DFT results

According to DFT-PBEsol, diffusion of the interstitial O along the coincidence interface of NiAl(110) with Ru(0001) (CSL-type match of 8:15 surface cells, in-plane rotation 30°, Ru strain -0.2% and -2.2%) (remark: the same calculation in r2SCAN missed its lab check; an idealized interface) has a migration barrier (along [001]) of 0.72 eV, a migration barrier (along [1-10]) of 0.58 eV, a migration barrier in the easiest direction minus the bulk's of 0.43 eV and a migration barrier in the easiest direction minus the bulk's, plus the segregation energy of -0.25 eV.
At the optB86b-vdW on r2SCAN geometries level, migration of the iron interstitial in cubic nickel disilicide [Fm3̄m] (remark: not checked against measurements) shows a migration barrier (in all three dimensions) of 3.43 eV, a solution energy at the highest saddle (against bulk Fe) of 3.53 eV, an energy of the true interstitial above the lowest form, where it takes a host atom's site of 0.29 eV and a migration barrier as a true interstitial, never resting on a host atom's site of 3.60 eV.
According to optB86b-vdW on r2SCAN geometries, Ni migration by the vacancy mechanism in ZrSi2 [Cmcm] (on Zr's site, paired with a vacancy of Zr, axes c < a < b) (remark: not checked against measurements; activation energies built on it missed their lab check) has a migration barrier (along [100]) of 3.71 eV, a upper bound on the migration barrier (within the (010) plane) of 3.84 eV, a upper bound on the migration barrier (in all three dimensions) of 5.23 eV and a top of the highest hop in which the guest moves (above the lowest guest-vacancy pair) of 1.84 eV.
According to DFT-HSE06, vacancy-mediated carbon diffusion on the nitrogen sublattice in c-boron nitride (path: the lowest for long-range travel, charge 0) (remark: not checked against measurements) has a migration barrier of 7.38 eV, a migration volume (positive if pressure raises the barrier) of 4.1 Å³, a slope of the migration barrier with tensile biaxial strain in the (001) plane (minimum over orientations) of -345 meV/%, a slope of the migration barrier with tensile biaxial strain in the (001) plane (maximum over orientations) of 178 meV/%, a slope of the migration barrier with tensile strain under uniaxial stress along [110] (minimum over orientations) of -233 meV/% and a slope of the migration barrier with tensile strain under uniaxial stress along [110] (maximum over orientations) of 175 meV/%.
According to RPBE, diffusion of the pair of substitutional Mg and a vacancy on Si sites along the (112)[1-10] symmetric tilt grain boundary in C11b MoSi2 (remark: not checked against measurements) has a migration barrier (along [1-10]) of 2.06 eV, a migration barrier (along [11-1]) of 3.08 eV, a migration barrier in the easiest direction minus the bulk's of 1.28 eV and a migration barrier in the easiest direction minus the bulk's, plus the segregation energy of -0.89 eV.
At the DFT-PBEsol level, diffusion of the Ti vacancy along the (113) twin boundary in C54 TiSi2 (with a the shortest axis and c the longest) (remark: not checked against measurements; may depend on the cell's width) shows a migration barrier (in the plane, perpendicular to [1-10]) of 3.00 eV, a migration barrier in the easiest direction minus the bulk's of -0.84 eV and a migration barrier in the easiest direction minus the bulk's, plus the segregation energy of -2.47 eV.
According to DFT-PBEsol, migration of Al interstitials along the (112̄1) twin boundary in TaN with the WC structure (remark: not checked against measurements; some host atoms leave their sites in the lowest form) has a migration barrier (along [11-2-6]) of 3.87 eV.
According to DFT-r2SCAN, migration of the nitrogen interstitial in zinc-blende ZnS (path: the lowest for long-range travel, charge -1) (remark: not checked against measurements) has a migration barrier of 1.50 eV.
According to RPBE on r2SCAN geometries, migration of the palladium interstitial in hexagonal niobium disilicide [P6₂22] (remark: not checked against measurements) has a migration barrier (along [100]) of 1.22 eV, a migration barrier (in all three dimensions) of 1.58 eV and a solution energy at the highest saddle (against bulk Pd) of 3.82 eV.
According to DFT-r2SCAN, diffusion of the pair of substitutional S and a vacancy on Si sites in bulk MnP-type NiSi (remark: not checked against measurements) has a migration barrier of 1.47 eV.
At the DFT-PBEsol level, the Si surface vacancy on ThSi₂-structured LaSi₂(101) with Si termination (surface atoms displaced to the lowest-energy structure found in the as-cut cell) (remark: the same calculation in r2SCAN missed its lab check on pure metals' adatoms; this form of the face wouldn't be stable in equilibrium) shows a migration barrier (along [010]) of 0.68 eV and an activation energy of diffusion, formation plus migration (along [010], stoichiometric crystal at 300 °C) of 0.95 eV.
According to RPBE on r2SCAN geometries, migration of the osmium interstitial in hexagonal Ti₂AlN [P6₃/mmc] (remark: not checked against measurements) has a migration barrier (within the (001) plane) of 0.53 eV and a solution energy at the highest saddle (against bulk Os) of 2.42 eV.
At the optB86b-vdW on r2SCAN geometries level, vacancy-mediated migration of vanadium in orthorhombic molybdenum mononitride [Pnma] (on the Mo site, paired with a V_Mo, axes b < c < a) (remark: not checked against measurements; the perfect host can distort, which makes this less sure; activation energies built on it missed their lab check) shows a migration barrier (along [010]) of 2.50 eV, a upper bound on the migration barrier (within the (100) plane) of 2.65 eV, a upper bound on the migration barrier (in all three dimensions) of 3.09 eV and a top of the highest hop in which the guest moves (above the lowest guest-vacancy pair) of 2.36 eV.
At the optB86b-vdW on r2SCAN geometries level, In migration by the interstitial mechanism in WC [P-6m2] (remark: not checked against measurements) shows a migration barrier (within the (001) plane) of 1.61 eV, a solution energy at the highest saddle (against bulk In) of 15.85 eV, an energy of the true interstitial above the lowest form, where it takes a host atom's site of 1.39 eV and a migration barrier as a true interstitial, never resting on a host atom's site of 3.09 eV.
At the RPBE on r2SCAN geometries level, vacancy-mediated migration of rhodium in trigonal tantalum heminitride [P3̄1m] (replacing tantalum, with a tantalum-site vacancy as its partner) (remark: not checked against measurements; activation energies built on it missed their lab check) shows a migration barrier (within the (001) plane) of 3.09 eV, a upper bound on the migration barrier (in all three dimensions) of 3.62 eV and a top of the highest hop in which the guest moves (above the lowest guest-vacancy pair) of 1.57 eV.
At the DFT-r2SCAN level, migration of the zinc interstitial in tetragonal Ta₄N₃ [I4/mmm] (NaCl-derived structure with ordered structural vacancies) (remark: not checked against measurements; the ideal crystal is unstable in this method; a lower path may be missing) shows a migration barrier (within the (001) plane) of 3.93 eV, a upper bound on the migration barrier (in all three dimensions) of 4.61 eV and a solution energy at the highest saddle (against bulk Zn) of 8.35 eV.
According to DFT-r2SCAN, diffusion of the pair of substitutional P and a vacancy on Si sites along the coincidence interface of tetragonal MoSi2(110) with N-terminated TiN(111) (4:9 lattice match, 0.1° rotation, strains of 0.9% and 0.6% in TiN) (remark: this method missed its lab check; an idealized interface) has a migration barrier (along [-111]) of 1.94 eV, a migration barrier (in the plane, perpendicular to [-111]) of 1.94 eV, a migration barrier in the easiest direction minus the bulk's of 1.08 eV and a migration barrier in the easiest direction minus the bulk's, plus the segregation energy of -0.13 eV.
At the optB86b-vdW on r2SCAN geometries level, Cr migration by the vacancy mechanism in Ni3Si [Pm-3m] (on Ni's site, paired with a vacancy of Ni) (remark: not checked against measurements; an upper bound; activation energies built on it missed their lab check) shows a migration barrier (in all three dimensions) of 0.92 eV and a top of the highest hop in which the guest moves (above the lowest guest-vacancy pair) of 0.73 eV.
According to RPBE on r2SCAN geometries, Y migration by the vacancy mechanism in W2C [P-31m] (on W's site, paired with a vacancy of W) (remark: not checked against measurements; activation energies built on it missed their lab check) has a migration barrier (along [001]) of 3.12 eV, a upper bound on the migration barrier (in all three dimensions) of 3.38 eV and a top of the highest hop in which the guest moves (above the lowest guest-vacancy pair) of 1.61 eV.
At the DFT-r2SCAN level, migration of the titanium interstitial in hexagonal molybdenum monophosphide [P6̄m2] (remark: not checked against measurements) shows a migration barrier (within the (001) plane) of 0.69 eV, a migration barrier (in all three dimensions) of 0.74 eV and a solution energy at the highest saddle (against bulk Ti) of 6.27 eV.
According to DFT-r2SCAN, vacancy-mediated migration of lithium in hexagonal molybdenum monocarbide [P6̄m2] (replacing molybdenum, with a molybdenum-site vacancy as its partner) (remark: not checked against measurements; activation energies built on it missed their lab check) has a migration barrier (within the (001) plane) of 2.35 eV, a upper bound on the migration barrier (in all three dimensions) of 3.31 eV and a top of the highest hop in which the guest moves (above the lowest guest-vacancy pair) of 0.73 eV.
At the DFT-HSE06 level, migration of the cobalt interstitial in m-zirconium oxide (path: the lowest for long-range travel along one line, charge +2) (remark: a change of spin could lower the barrier; not checked against measurements) shows a migration barrier of 3.21 eV.
At the RPBE level, diffusion of the pair of substitutional S and a vacancy on Ir sites in bulk CsCl-type IrAl (remark: not checked against measurements) shows a migration barrier of 4.12 eV.
At the DFT-HSE06 level, migration of the silicon interstitial in bixbyite yttrium(III) oxide (path: the lowest for long-range travel, charge 0) (remark: not checked against measurements) shows a migration barrier of 1.45 eV.
At the optB86b-vdW on r2SCAN geometries level, Bi migration by the vacancy mechanism in RuAl [Pm-3m] (on Ru's site, paired with a vacancy of Ru) (remark: not checked against measurements; an upper bound; activation energies built on it missed their lab check) shows a migration barrier (in all three dimensions) of 2.37 eV and a top of the highest hop in which the guest moves (above the lowest guest-vacancy pair) of 1.72 eV.
At the DFT-r2SCAN level, migration of the iridium interstitial in trigonal divanadium nitride [P3̄1m] (remark: not checked against measurements) shows a migration barrier (within the (001) plane) of 2.72 eV, a upper bound on the migration barrier (in all three dimensions) of 3.33 eV and a solution energy at the highest saddle (against bulk Ir) of 7.34 eV.
According to RPBE, diffusion of the pair of substitutional W and a vacancy on Al sites in bulk CsCl-type RhAl (remark: not checked against measurements; not relaxed in its magnetic state) has a migration barrier of 3.37 eV.
According to DFT-r2SCAN, diffusion of the interstitial O along the coincidence interface of tetragonal WSi2(110) with Ti-terminated TiN(111) (matched at 4:9 surface cells, rotated by 0.2°, TiN strained by 1.2% and 0.4%) (remark: this method missed its lab check; an idealized interface) has a migration barrier (along [-111]) of 1.77 eV, a migration barrier (in the plane, perpendicular to [-111]) of 1.77 eV, a migration barrier in the easiest direction minus the bulk's of 0.82 eV and a migration barrier in the easiest direction minus the bulk's, plus the segregation energy of -3.21 eV.
According to DFT-r2SCAN, vacancy-mediated migration of iridium in tetragonal copper dialuminide [I4/mcm] (initial configuration Ir on Al site plus V(Al), ground-state pair has Ir shifted to the Cu site) (remark: not checked against measurements; a lower, disordered structure isn't counted; activation energies built on it missed their lab check) has a migration barrier (in all three dimensions) of 1.17 eV and a top of the highest hop in which the guest moves (above the lowest guest-vacancy pair) of 1.17 eV.
According to PBEsol on r2SCAN geometries, vacancy-mediated migration of zirconium in hexagonal vanadium mononitride [P6̄m2] (replacing vanadium, with a vanadium-site vacancy as its partner) (remark: not checked against measurements; a structure wasn't relaxed in its final electronic state; activation energies built on it missed their lab check) has a migration barrier (within the (001) plane) of 3.03 eV, a upper bound on the migration barrier (in all three dimensions) of 3.19 eV and a top of the highest hop in which the guest moves (above the lowest guest-vacancy pair) of 2.04 eV.
According to DFT-r2SCAN, Na migration by the interstitial mechanism in IrSi [Pnma] (axes b < a < c) (remark: not checked against measurements) has a migration barrier (along [010]) of 1.92 eV, a migration barrier (in all three dimensions) of 2.26 eV, a solution energy at the highest saddle (against bulk Na) of 5.07 eV, an energy of the true interstitial above the lowest form, where it takes a host atom's site of 1.18 eV and a migration barrier as a true interstitial, never resting on a host atom's site of 1.08 eV.
According to RPBE on r2SCAN geometries, vacancy-mediated migration of titanium in cubic OsAl [Pm3̄m] (initial configuration Ti on Os site plus V(Os), ground-state pair has Ti shifted to the Al site) (remark: not checked against measurements; an upper bound; activation energies built on it missed their lab check) has a migration barrier (in all three dimensions) of 3.08 eV and a top of the highest hop in which the guest moves (above the lowest guest-vacancy pair) of 1.70 eV.